LAK run on GeSe, two-dimensional (2D) nanosheet, +0.8% uniaxial strain in its plane, at right angles to a shortest lattice vector (remark: doubtful) finished: hole mass (harmonic mean over directions) = 1.693 m_e
DFT (PBEsol) run on Sn₂GeSiO₈ in Pm, +1.5% biaxial strain in the (001) plane, other dimensions held finished: hole mass (harmonic mean over directions) = 1.528 m_e, energy relative to the unstrained cell = 6.592 meV/atom, mean in-plane stress, positive in tension = 7.140 GPa
rev-vdW-DF2 run on Ti₂ZrBa₃O₉ in Pmm2 (remark: doubtful) finished: hole mass (harmonic mean over directions) = 1.243 m_e
DFT-LDA run on Si₂GeO₆ in C222 (remark: doubtful) finished: hole mass (harmonic mean over directions) = 2.675 m_e
DFT (PBE) run on pre-perovskite PbTiO3 in I4/m, +1% uniaxial strain along [110] finished: hole mass (harmonic mean over directions) = 1.209 m_e, energy relative to the unstrained cell = 0.200 meV/atom, uniaxial stress, positive in tension = 0.685 GPa
DFT-LDA run on MgS in P6₃mc finished: hole mass (harmonic mean over directions) = 0.725 m_e
PBE+D3(BJ) run on Hf2ZrS5Se in P3m1, +0.75% biaxial strain in the (0001) plane finished: hole mass (harmonic mean over directions) = 0.312 m_e, energy relative to the unstrained cell = 1.100 meV/atom, mean in-plane stress, positive in tension = 1.181 GPa
DFT (PBE) run on Mg₄Se₃S₅ in P1 (remark: doubtful) finished: hole mass (harmonic mean over directions) = 0.353 m_e
DFT (PBE) run on Na2AgBi3S6 in C2/m, +1% biaxial strain in the (001) plane, other dimensions held finished: hole mass (harmonic mean over directions) = 0.532 m_e, energy relative to the unstrained cell = 1.716 meV/atom, mean in-plane stress, positive in tension = 1.119 GPa
PBE+U run on InCu₂ScO₄ in C2/m (remark: doubtful) finished: hole mass (harmonic mean over directions) = 3.279 m_e
mBJ run on CaH₂GeO₄ in I4̄2d (remark: doubtful) finished: hole mass (harmonic mean over directions) = 4.259 m_e
DFT (PBEsol) run on SnSi7C8 in P3m1 finished: hole mass (harmonic mean over directions) = 0.612 m_e
r2SCAN meta-GGA run on NiCO₃ in R3̄c, +2% uniaxial strain along [11-20] (remark: doubtful) finished: hole mass (harmonic mean over directions) = 3.300 m_e
DFT-LDA run on SnGeO₂ in Cmc2₁ finished: hole mass (harmonic mean over directions) = 0.980 m_e
LAK run on Ga5P4As in I-4m2 finished: hole mass (harmonic mean over directions) = 0.249 m_e
r2SCAN meta-GGA run on Li₈S₃O in Pm3̄m, +0.75% biaxial strain in the (001) plane finished: hole mass (harmonic mean over directions) = 0.828 m_e
r2SCAN meta-GGA run on thortveitite-type Y₂Si₂O₇ (remark: doubtful) finished: hole mass (harmonic mean over directions) = 2.495 m_e
DFT (PBEsol) run on Cr₄BiLiO₈ in I4̄m2, +2.4% uniaxial strain along [100] (remark: doubtful) finished: hole mass (harmonic mean over directions) = 1.809 m_e
LDA (VWN) run on La₂MgO₄ in I4/mmm finished: hole mass (harmonic mean over directions) = 1.737 m_e
DFT (PBEsol) run on MnGa2O4 in Fd-3m, -1.5% uniaxial strain along [110] (remark: doubtful) finished: hole mass (harmonic mean over directions) = 3.639 m_e
DFT (PBEsol) run on GeSb₂Te₄, two-dimensional (2D) nanosheet finished: hole mass (harmonic mean over directions) = 0.283 m_e
DFT (PBE) run on Y₂La₄O₉ in C2/m (remark: doubtful) finished: hole mass (harmonic mean over directions) = 1.969 m_e
rev-vdW-DF2 run on W2Se3Te in P3m1, -3% uniaxial strain along [11-20], other dimensions held (remark: doubtful) finished: hole mass (harmonic mean over directions) = 1.189 m_e
DFT (PBE) run on SnSi₇Ge₈ in P4̄m2 finished: hole mass (harmonic mean over directions) = 0.139 m_e
PBE+D3(BJ) run on Ga₃InSeS₃ in P3m1 finished: hole mass (harmonic mean over directions) = 0.335 m_e, shear modulus (Hill average) = 19.20 GPa, Young's modulus (Hill average) = 48.06 GPa, elastic constant C11 = 94.34 GPa, elastic constant C12 = 26.13 GPa
LAK run on Sn₄Se₅S₃ in Cm, +2% biaxial strain in the (010) plane, other dimensions held (remark: doubtful) finished: hole mass (harmonic mean over directions) = 0.737 m_e
GLLB-SC run on Sr2HfTiO6 in P4/mmm, +1% uniaxial strain along [100], other dimensions held (remark: doubtful) finished: hole mass (harmonic mean over directions) = 1.667 m_e
DFT-LDA run on SnSi₃C₄ in P4̄3m finished: hole mass (harmonic mean over directions) = 0.609 m_e, shear modulus (Hill average) = 153.1 GPa, Young's modulus (Hill average) = 367.7 GPa, elastic constant C11 = 345.5 GPa, elastic constant C12 = 135.0 GPa
GFN1-xTB (tight binding) run on TiGeSi₄N₈ in I4̄ (remark: doubtful) finished: hole mass (harmonic mean over directions) = 3.457 m_e
TPSS run on HgCsAs₃O₆ in R3, -1% biaxial strain in the (0001) plane finished: hole mass (harmonic mean over directions) = 0.949 m_e
RPBE run on TaYLa₂O₇ in Cmmm finished: hole mass (harmonic mean over directions) = 2.132 m_e
DFT (PBE) run on CsCl-type AuCs in Pm3̄m, at 4 GPa finished: hole mass (harmonic mean over directions) = 0.103 m_e